formula & space group & case & theory & remark & surface energy per unit area [J/m^2] \\
\hline
RhCoNiAl$_{3}$(110) slab & No. 99 & t$_{film}$ = 4.1 Å & PBEsol & - & 2.1 \\
RbAuC$_{2}$(110) slab & No. 123 & t$_{film}$ = 9.5 Å & r2SCAN & - & 0.2 \\
VZrCN(11$\bar{2}$0) slab & No. 166 & t$_{film}$ = 7.7 Å & r2SCAN & - & 2.5 \\
CaTaGe(101) slab & No. 129 & t$_{film}$ = 3.6 Å & PBEsol & - & 1.7 \\
Heusler VRu$_{2}$Ga(110) slab & - & t$_{film}$ = 6.3 Å & optB88-vdW & doubtful: it includes the strain energy of another functional's geometry & 2.5 \\
Ca$_{2}$Pt$_{2}$Pd$_{2}$P$_{3}$(100) slab & No. 119 & t$_{film}$ = 4.1 Å & PET-MAD-S 1.6 (machine-learned potential) & - & 1.3 \\
CdZn$_{2}$Te$_{3}$(100) slab & No. 36 & t$_{film}$ = 6.6 Å & PET-OMat-S (machine-learned potential) & - & 0.2 \\
AuAlS2 & P2/c & (010) surface, 14.1 Å film & PET-MAD-S 1.6 (machine-learned potential) & - & 0.3 \\
W3Mo & P4/nmm & (100) surface, 7.9 Å film & PBEsol & - & 4.2 \\
Zr2TaSiC4 & P3m1 & (11-20) surface, 5.1 Å film & PBEsol & - & 1.8 \\
rock-salt lead polonide(110) slab & - & t$_{film}$ = 7.0 Å & PET-MAD-S 1.6 (machine-learned potential) & - & 0.4 \\
VRh2Ga & P4/mmm & (110) surface, 3.9 Å film & PET-OMat-S (machine-learned potential) & - & 2.0 \\
TbHg(110) slab & No. 221 & t$_{film}$ = 10.4 Å & PBEsol & - & 0.9 \\
Ca$_{3}$Mg$_{2}$In$_{3}$(010) slab & No. 71 & t$_{film}$ = 7.4 Å & r2SCAN+D3(BJ)-ATM & doubtful: it includes the strain energy of another functional's geometry & 0.8 \\
LaIr(10$\bar{1}$0) slab & No. 194 & t$_{film}$ = 15.4 Å & PBEsol & - & 1.0 \\
V$_{2}$HfMoO$_{8}$(100) slab & No. 35 & t$_{film}$ = 9.8 Å & r2SCAN & doubtful: it includes the strain energy of another functional's geometry & 0.9 \\
GaAlS$_{3}$(010) slab & No. 62 & t$_{film}$ = 5.3 Å & PET-OMat-S (machine-learned potential) & - & 0.4 \\
SrSb$_{2}$(110) slab & No. 11 & t$_{film}$ = 12.7 Å & optB88-vdW & doubtful: it includes the strain energy of another functional's geometry & 0.6 \\
CuGaAl & P4/nmm & (100) surface, 22.4 Å film & SevenNet-0 (machine-learned potential) & - & 0.8 \\
LaAu2Ag2 & I4/mmm & (100) surface, 10.0 Å film & HSE06 & doubtful: it includes the strain energy of another functional's geometry & 1.0 \\
Ca$_{2}$Mg$_{3}$Y(110) slab & No. 123 & t$_{film}$ = 10.8 Å & LDA & doubtful: it includes the strain energy of another functional's geometry & 0.8 \\
ordered Ta$_{0.1}$Nb$_{0.9}$(101) slab & No. 123 & t$_{film}$ = 9.6 Å & HSE06 & doubtful: it includes the strain energy of another functional's geometry & 2.5 \\
HfTiC2 & Pmmn & (100) surface, 9.5 Å film & r2SCAN & - & 3.7 \\
Y$_{2}$NiZn(110) slab & No. 123 & t$_{film}$ = 9.7 Å & SevenNet-0 (machine-learned potential) & - & 0.8 \\
LaIr2SnSb & P4/nmm & (100) surface, 6.6 Å film & rev-vdW-DF2 & doubtful: it includes the strain energy of another functional's geometry & 1.2 \\
TiTa2W4 & C2/m & (001) surface, 7.1 Å film & EAM (force field) & - & 3.1 \\
Ta$_{5}$Co(010) slab & No. 65 & t$_{film}$ = 19.9 Å & r2SCAN & - & 2.7 \\
Mg$_{5}$Hf$_{3}$(110) slab & No. 123 & t$_{film}$ = 8.8 Å & MS0 & doubtful: it includes the strain energy of another functional's geometry & 1.2 \\
Li$_{2}$Ba$_{2}$SbBi(11$\bar{2}$0) slab & No. 187 & t$_{film}$ = 7.4 Å & HSE06 & - & 0.7 \\
Pd$_{2}$AgCu$_{3}$(101) slab & No. 123 & t$_{film}$ = 5.7 Å & PBEsol & - & 1.8 \\
TaV2Co5 & I4/mmm & (100) surface, 9.0 Å film & MACE-MPA-0 (machine-learned potential) & - & 2.6 \\
CsK$_{2}$At$_{3}$(10$\bar{1}$0) slab & No. 164 & t$_{film}$ = 9.0 Å & PET-MAD-S 1.6+D3(BJ) (machine-learned potential) & - & 0.3 \\